Calculated properties

amorphous InGaZnO4, Zn atom (neighbours O at 1.91, 1.95, 1.98 and 2.02 Å; H at 1.76 Å; nearest metal Zn at 2.89 Å; 1.76 Å from the defect) at interstitial H (charge 0; as H on metal; nearest metals Zn at 1.8 Å, Zn at 2.4 Å, Ga at 2.4 Å, In at 2.5 Å and In at 2.9 Å) by HSE06 on r2SCAN geometries (remark: a learned potential made the glass; this form is never the stable one in HSE06) -> net s spin on the atom (in its PAW sphere) -0.012 electrons, net p spin on the atom (in its PAW sphere) -0.004 electrons, net d spin on the atom (in its PAW sphere) 0.070 electrons
the aqueous cleavage of the Si-Si bond of Si(SiH3)(PH2)(OH)-SiH3 (a cluster model of silicon with phosphorus) by HF2⁻, 3 further explicit waters, etchant at 1 mol/L, associative path by r2SCAN-D4/SMD//B3LYP-D4 (remark: this method missed its lab check) -> Gibbs energy barrier at 25 °C (largest rise from the reactants or any minimum reached first) 73.3 kJ/mol, log10 of the Eyring rate per bond in s⁻¹ (25 °C, 1 mol/L of etchant) -0.1
Ge(100)-(2×1)-H phase with all dimers doubly occupied as H–Ge–Ge–H, band of the antisymmetric C-H stretch of CH3 bonded to N (2 modes per cell) at the reacting site after the step Ge-H* + SiMe3(NMe2) → Ge-NMe2* + SiHMe3, 1.3 nm² per periodic cell by GGA-PBEsol (remark: not checked against measurements; the product may have lower forms) -> infrared intensity (per cell, field normal to the surface) 7.4 km/mol
gaseous NbCl4(NMe2) by PBE0-D3(BJ) -> shortest Nb-Cl distance (centre to ligand) 2.298 Å, longest Nb-Cl distance (centre to ligand) 2.347 Å, Nb-N distance (centre to ligand) 1.894 Å, intrinsic atomic orbital charge on the central Nb 1.34 e, Bader charge on the central Nb 2.45 e
gaseous SiMe(OH)2, name: dihydroxo(methyl)silicon by ωB97M-V//ωB97X-D3(BJ) (remark: not checked against measurements) -> vertical ionization energy 7.54 eV, adiabatic ionization energy 6.18 eV, vertical electron affinity 0.51 eV, adiabatic electron affinity 1.14 eV, anion vertical detachment energy 1.71 eV
gas-phase reaction Li(OEt) → LiH + MeCHO by ωB97M(2)//PBE0-D3(BJ) (remark: not checked against measurements) -> reaction enthalpy at 298 K 203.9 kJ/mol
(001)-(2×1) surface of Si with a Ge surface layer one atom thick, clean away from the reaction site, reaction SiCl2* → SiCl* + Cl* (decomposition of an adsorbed fragment; the group's Cl moves to a surface Ge atom that is two bonds from its site) bridging the two atoms of one dimer (Ge and Ge), in-plane supercell area 2.36 nm² by rev-vdW-DF2//r2SCAN+rVV10 (remark: r2SCAN+rVV10 missed its lab check on barriers) -> activation barrier 0.70 eV, reverse barrier 0.43 eV
cyclo[CCH(O)CHCHCHCH2]* + * → cyclo[CCH(O)CHCHCHCH]* + H* over Rh(211) by RPBE//rev-vdW-DF2 -> activation barrier from the adsorbed reactant 0.87 eV
α-cristobalite SiO2(101) with 4.9 single silanols per nm², C atom (in C2H7AlN; bonded to 2 H, C and Al) of the adsorbed product of the step O-AlEt2* + NH3 → O-AlEt(NH2)* + C2H6 (earlier: AlEt3 monomer binds at O-H and loses Et as C2H6), coverage 0.61 per nm² by r2SCAN on r2SCAN+rVV10 geometries (remark: the product may have lower forms) -> Bader charge of C (ground state) -0.66 e, Bader charge of C (with the core hole, counting its charge) -1.31 e, adsorbate's gain of Bader electrons with the core hole (which overstates the charge transfer) 0.09
AlN(10-10), with one NH2 on each top Al and one H on each top N, band of the N-H stretch of hydrogen-bonded NH bonded to three Al (one mode per cell) at the reacting site after the step N-H* + SiMe3(NMe2) → N-SiMe3* + HNMe2, 0.9 nm² cell by r2SCAN+rVV10 (remark: not checked against measurements; the product may have lower forms) -> infrared intensity (per cell, field normal to the surface) 24 km/mol
α-aluminum oxide (R-3c, No. 167), Al vacancy, charge +2, spin 3/2, about C1 symmetry, nucleus: O with 1 O at 1.48 Å and 2 Al at 2.07 to 2.08 Å, 2.71 Å from the atom with the most spin by HSE (remark: a lower, rearranged state exists; the state is in doubt) -> isotropic ¹⁷O hyperfine coupling a -5.36 MHz, axial ¹⁷O hyperfine coupling b (A∥ = a + 2b) -1.81 MHz, quadrupole coupling eQVzz/h of ¹⁷O -20.4 MHz, field-gradient asymmetry η 0.25, net spin on the atom (in its Voronoi cell) 0.057 electrons, net s spin on the atom (in its PAW sphere) 0.002 electrons
gaseous SnH3(NCO), name: trihydrido(isocyanato)tin by ωB97X-D3(BJ) -> Hirshfeld charge on the Sn atom 0.54 e, Hirshfeld charge on each H atom -0.07 e, Hirshfeld charge on the isocyanato ligand -0.33 e
carbon (Fd-3m, No. 227), substitutional La impurity, charge state -1, free-carrier scattering neglected, defect concentration 1 × 10²⁰ cm⁻³ by PBEsol (partly with r2SCAN force constants) + T-matrix and Boltzmann transport (remark: the same calculation in r2SCAN missed its lab check on dopants that give free carriers; from a small supercell, whose images affect the defect strongly) -> lattice thermal conductivity at 200 K 450 W/(m K), lattice thermal conductivity at 400 K 367 W/(m K), lattice thermal conductivity at 600 K 338 W/(m K)
gaseous GeCl3Br, name: bromotrichlorogermane by B2GP-PLYP-D3(BJ)//ωB97X-D3(BJ) -> vertical ionization energy 11.34 eV
the reaction Ir(EtCp)(cod)* → Ir(cyclo[CCH2CH2CHCHCH2CH2CH])(EtCp)* + H* on Ir(211), cod: 1,5-cyclooctadiene by optB88-vdW//rev-vdW-DF2 (remark: this method puts whole depositions too far uphill) -> reaction energy (each species adsorbed separately) -1.38 eV
interstitial H in amorphous In-Ga-Zn oxide (In:Ga:Zn = 4:1:1), 174-atom sample no. 1 by r2SCAN + transition-state theory (remark: a learned potential made the glass; the activation energy is too high, to judge by measurements) -> activation energy of the defect's diffusivity (charge +1, 100 to 400 °C) 1.43 eV, log10 of the diffusivity's Arrhenius prefactor in cm²/s (charge +1, 100 to 400 °C) -1.4